Calculated properties

Q: What does SevenNet-l3i5 (machine-learned potential) give for CaPtZnAl2 in I4mm (remark: without LO-TO splitting)?
A: The maximum zone-center phonon frequency (no LO-TO splitting) is 296 cm⁻¹.

Task: estimate the r²SCAN result for a substitutional Sb impurity at the Te site (Sb_Te) (site 1 of 3) in Hg6SSe2Te3 in P1, #1 (on 1 of 9 sublattice sites).
Answer: length of lattice vector a 4.437 angstrom, b-axis lattice constant 8.933 angstrom, cell length c 10.08 angstrom, average distance from the dopant site to its 4 nearest neighbors 2.715 angstrom and relative change in volume per atom -0.342 %

Task: estimate the r²SCAN result for the (1 0 1) surface plane of AlMn in I41/amd, #141 (9.9 Å thick film).
Answer: workfunction 3.90 eV

Task: estimate the PBEsol result for Ta2RhNi8 in P-1.
Answer: volume per atom 11.8 A^3/atom

Q: What does BLYP give for Al3PtTi2 in P63/mmc, #194?
A: The total magnetic moment per atom is 0.10 μB per atom.

Q: What does HSE06 give for the (1 1 0) surface plane of HfO4W in I41md, #109 (9.6 Å thick film)?
A: The calculated electronic band gap is 0.33 eV.

Task: estimate the MS-B86bl result for CuP2Zr in P4/nmm, #129 (remark: doubtful: it includes the strain energy of another functional's geometry).
Answer: formation energy per atom -0.78 eV atom⁻¹

Q: What does PBEsol give for the (1 0 0) surface plane of GeOSe2Sr in P212121, #19 (4.6 Å thick film)?
A: The VBM depth below vacuum is 5.56 eV.

Task: estimate the PBEsol result for the (0001) surface plane of Ca3Sn in P63/mmc, #194 (8.3 Å thick film).
Answer: surface energy 0.72 J/m^2

Task: estimate the PBEsol result for a substitutional Co impurity at the Pd site (Co_Pd) (site 4 of 5) in GaMg3Pd12 in P4/mmm, #123 (on 1 of 24 sublattice sites).
Answer: electronic density of states near the Fermi level (within about 0.4 eV) 0.844 states/eV per atom, spin polarization near E_F -11.77 %, total spin moment per cell 3.014 μ_B and maximum spin magnetic moment on a single atom 1.988 μ_B

Task: estimate the revTPSS result for the (11-20) surface plane of Al2InN4Sc in P3m1, #156 (8.3 Å thick film).
Answer: electron affinity (EA) 3.14 eV

Q: What does HSE12 give for the (11-20) surface plane of Al2Ga2NP3 in P3m1, #156 (9.2 Å thick film)?
A: The VBM depth below vacuum is 5.99 eV.

Q: What does HSE06 give for the (1 0 0) surface plane of AuBr6Cs2Mn in I4/mmm, #139 (11.6 Å thick film)?
A: The total magnetic moment per atom is 0.40 μB per atom.

Task: estimate the LDA result for a substitutional Br impurity at the S site (Br_S) (site 2 of 3) in CuS7SiY3 in P63, #173 (on 1 of 14 sublattice sites) (remark: doubtful: it includes the strain energy of another functional's geometry).
Answer: energy of substitution 1.48 eV

Q: What does PET-OMat-S (machine-learned potential) give for a substitutional Bi impurity at the Se site (Bi_Se) in S3SeZn4 in P63mc, #186 (on 1 of 6 sublattice sites)?
A: The energy of substitution is 3.12 eV.

Q: What does r²SCAN give for the (1 0 0) surface plane of GeNi5 in C2/m, #12 (3.7 Å thick film)?
A: The surface energy is 2.33 J/m^2.

Task: estimate the r²SCAN result for the (0 0 1) surface plane of pseudo-scheelite CsIO4 (7.2 Å thick film).
Answer: calculated E_g^dir 3.507 eV

Task: estimate the PBEsol result for a neutral Pt-site vacancy (V_Pt) (site 2 of 5) in Pt14RhW in P4/mmm, #123 (calculated in a cell of 32 atoms).
Answer: electronic density of states near the Fermi level (within about 0.4 eV) 1.204 states/eV per atom

Q: What does HSE06 give for CaCsN3O6 in R3, #146?
A: The calculated maximum gap around the Fermi energy is 4.673 eV and the calculated energy gap between occupied and unoccupied states is 4.673 eV.

Task: estimate the r²SCAN result for the (1 0 0) surface plane of CoHfSi in I4/mmm, #139 (3.7 Å thick film).
Answer: surface energy 2.58 J/m^2

Q: What does PBEsol give for a substitutional Ru impurity at the Co site (Ru_Co) in CsCl-type AlCo (on 1 of 16 sublattice sites)?
A: The electronic density of states near the Fermi level (within about 0.4 eV) is 0.418 states/eV per atom.

Q: What does PBEsol give for a neutral Pb-site vacancy (V_Pb) in a sheet of PbTe2Zn (36-atom host supercell, chemical potentials taken from the elemental phases)?
A: The defect formation energy is 2.32 eV.

Q: What does r2SCAN+SOC give for Al substituting for In (site 1 of 2) in Ag2In in P-62m (1 in 9) (remark: doubtful: the k-mesh, or the interpolation on it, may be too coarse)?
A: The electronic density of states near the Fermi level (within about 0.4 eV) is 0.284 states/eV per atom.

Task: estimate the optB88-vdW result for AlGa2Pt3Zr3 in Amm2, #38 (remark: doubtful: it includes the strain energy of another functional's geometry).
Answer: ΔE_mix vs. P-62m ZrPtGa and P-62m ZrPtAl -2.751 meV/atom